First-principles data

| compound | functional | remark | Ead, free-atom reference (negative for exothermic adsorption) [eV] |
|---|---|---|---|
| a single Pt adatom on Rh(111) under 3% of biaxial tension | r2SCAN+rVV10 | this method missed its lab check on metal adatoms; the slab's magnetism may be an artefact | -4.940 |
| adsorbed Co monomer on N-modified Pt(111) (¼ ML N) | DFT (PBEsol) | the same calculation in r2SCAN+rVV10 missed its lab check on metal adatoms; the added element's arrangement is assumed | -4.337 |
| isolated Ru atom adsorbed on Mo(110) covered by two pseudomorphic Cu overlayers | r2SCAN+rVV10 | this method missed its lab check on metal adatoms; the adatom is metastable, as it's lower once it enters or rearranges the surface; the adatom is partly embedded, or the surface buckles under it; probably depends on the cell's size; functionals disagree on its spin; the added element's arrangement is assumed | -4.897 |
| isolated Cr adatom on Cu(111) | r2SCAN+rVV10 | this method missed its lab check on metal adatoms | -2.407 |
| isolated N adatom on Au(100) | r2SCAN+rVV10 | not checked against measurements | -2.017 |
| a single Ni adatom on monolayer 1T-PtS2 | HSE06+D3(BJ)//r2SCAN+rVV10 | the same calculation in r2SCAN+rVV10 missed its lab check on metal adatoms | -1.913 |
| Mo/Ag(111) (single adatom, 1.5% biaxial compression) | DFT (PBEsol) | the same calculation in r2SCAN+rVV10 missed its lab check on metal adatoms | -2.219 |
| single Mn adatom on 3% biaxially tensile-strained W(110) | DFT (PBEsol) | the same calculation in r2SCAN+rVV10 missed its lab check on metal adatoms; functionals disagree on its spin | -4.013 |
| isolated O adatom on Al(100) | r2SCAN+rVV10 | not checked against measurements; the adatom is metastable, as it's lower once it enters or rearranges the surface; the adatom is partly embedded, or the surface buckles under it | -6.847 |
| one platinum atom adsorbed on a 1T-phase SnS2 monolayer | r2SCAN+rVV10 | this method missed its lab check on metal adatoms | -4.972 |
| isolated Ta adatom on Hf(0001) | RPBE | the same calculation in r2SCAN+rVV10 missed its lab check on metal adatoms; the slab's magnetism may be an artefact | -5.135 |
| a single Fe adatom on monolayer 1T-ZrS2 | rev-vdW-DF2 | the same calculation in r2SCAN+rVV10 missed its lab check on metal adatoms | -4.227 |
| a single O adatom on bare TaC(100) | RPBE | not checked against measurements | -5.930 |
| isolated Co adatom on Ta(110) with 25% Mo in the top layer | DFT (PBEsol) | the same calculation in r2SCAN+rVV10 missed its lab check on metal adatoms; functionals disagree on its spin; the added element's arrangement is assumed | -5.505 |